{"compound": "GaZn₂AsTe₂", "space_group": "Imm2", "method": "r2SCAN+rVV10, averaged at 300 K", "average hole effective mass [m0]": 0.43}
{"compound": "CuNi₃ScH₄", "space_group": "Cm", "method": "DFT-r2SCAN", "net spin moment [μ_B/atom]": 0.00}
{"compound": "TaNa₇As₄", "space_group": "P4̄3m", "method": "r2SCAN, of the electrons alone, at long wavelengths", "refractive index anisotropy (Δn)": 0.000, "refractive index n": 2.386}
{"compound": "LiI₃", "space_group": "C2", "method": "r2SCAN+D4", "atomic volume [Å3/atom]": 38.5}